As2Te (space group P-3m1, No. 164) | r2SCAN+D4 | K0 38 GPa
Ca2Co3O8 (space group P-1, No. 2) | r2SCAN+U | K0 148 GPa
Y5N4 (space group P-3m1, No. 164) | DFT-r2SCAN | K0 124 GPa
YCu2ScTe4 (space group P2/m, No. 10) | r2SCAN+rVV10 | K0 50 GPa
Np2C3 (space group I-43d) | DFT-r2SCAN | K0 115 GPa
Mg4Te3S (space group R3m, No. 160) | r2SCAN+rVV10 | K0 42 GPa
Ca10AlTi8NbSi10O50 (space group P-1, No. 2) | r2SCAN+rVV10 | K0 138 GPa
AgInTeS (space group I212121) | DFT-r2SCAN | K0 46 GPa
Ti2VMo2 (space group R-3m, No. 166) | DFT-r2SCAN | K0 170 GPa
BaIn3Sn2 (space group P-3m1) | r2SCAN+rVV10 | K0 38 GPa
MnVO4 (space group Pnma) | r2SCAN+U | K0 79 GPa
AlCrW2O8 (space group Cm) | r2SCAN+U | K0 234 GPa
Zr5O2N5 (space group C2/m) | DFT-r2SCAN | K0 239 GPa
TaRh2 (space group Pnma, No. 62) | DFT-r2SCAN | K0 254 GPa
LaAsTe (space group Pnma) | DFT-r2SCAN | K0 61 GPa
Y3Ir3Zn (space group Cmcm) | DFT-r2SCAN | K0 124 GPa
Na5Ca2 (space group R-3m, No. 166) | DFT-PBEsol | K0 10 GPa
double perovskite Sr2LuRuO6 | DFT-r2SCAN | K0 156 GPa
Pu6In2C (space group Fm-3m, No. 225) | DFT-r2SCAN | K0 60 GPa
Ag5Zn4In (space group P4/mmm, No. 123) | DFT-r2SCAN | K0 96 GPa
InAlS3 (space group P61) | DFT-r2SCAN | K0 32 GPa
TaMo4 (space group I4/mmm, No. 139) | DFT-r2SCAN | K0 261 GPa
Fe6CoGe (space group P4/mmm, No. 123) | DFT-r2SCAN | K0 165 GPa
TiGe2O6 (space group P42/mnm, No. 136) | r2SCAN+U | K0 245 GPa
In4AsP3 (space group I-42m, No. 121) | r2SCAN+rVV10 | K0 68 GPa
NaZr3N4 (space group Pm-3m) | DFT-r2SCAN | K0 232 GPa
TiP-type HfAs (space group P63/mmc, No. 194) | DFT-r2SCAN | K0 135 GPa
ZnIn2O4 (space group P4122, No. 91) | DFT-r2SCAN | K0 164 GPa
Cs2Hf(BO3)2 (space group R-3m, No. 166) | DFT-r2SCAN | K0 45 GPa
MgCrB4 (space group Pbam, No. 55) | DFT-PBEsol | K0 194 GPa
Zr3Co8Cu (space group R3m, No. 160) | DFT-r2SCAN | K0 164 GPa
Ga2Si2O7 (space group P21/c) | DFT-r2SCAN | K0 130 GPa